Calculated properties

Q: What does r²SCAN give for BaCa₂Ga₂Al₃ intermetallic (space group P6₃/mmc)?
A: The Im ε_inter at ħω = 3 eV is 13 and the Im ε_inter at ħω = 5 eV is 5.7.

Q: What does r²SCAN give for BaPtZn₄ intermetallic (space group Pmma)?
A: The Im ε_inter at ħω = 0.5 eV is 84, the Im ε_inter at ħω = 0.75 eV is 46, the Im ε_inter at ħω = 1 eV is 39, the Im ε_inter at ħω = 1.25 eV is 28, the Im ε_inter at ħω = 1.5 eV is 18 and the Im ε_inter at ħω = 2 eV is 10.

Task: estimate the r²SCAN result for MoNi₉Ga₂ intermetallic (space group P4/mmm).
Answer: Im ε_inter at ħω = 3 eV 15 and Im ε_inter at ħω = 5 eV 7.3

Q: What does r²SCAN give for Fe₆CoIr intermetallic (space group Cmmm)?
A: The Im ε_inter at ħω = 0.5 eV is 73, the Im ε_inter at ħω = 0.75 eV is 48, the Im ε_inter at ħω = 1 eV is 31, the Im ε_inter at ħω = 1.25 eV is 32, the Im ε_inter at ħω = 1.5 eV is 25 and the Im ε_inter at ħω = 2 eV is 20.